DFT results

1. GeH(CH$_{2}$CH$_{3}$)$_{3}$ + Zn(C$_{2}$H$_{5}$)$_{2}$ → Ge(CH$_{2}$CH$_{3}$)$_{4}$ + ZnH(C$_{2}$H$_{5}$) ligand-exchange transition state in the gas phase, singlet path: ωB97X-D3(BJ) d(Zn–H) of the forming bond 1.65 angstrom, Mayer bond order of the forming Zn-H bond 0.66